{"compound": "TaWGe₂Si₂", "space_group": "Amm2", "method": "r²SCAN+SOC", "density of electronic states g(E) within roughly 0.2 eV on either side of the Fermi level [states/eV per atom]": 0.232}
{"compound": "Pb₂HfRuO₆", "space_group": "C2/m", "method": "DFT (PBE)", "density of electronic states g(E) within roughly 0.2 eV on either side of the Fermi level [states/eV per atom]": 0.308, "spin polarization P close to the Fermi level [%]": -97.82, "largest local magnetic moment (spin contribution) [μB]": 1.374}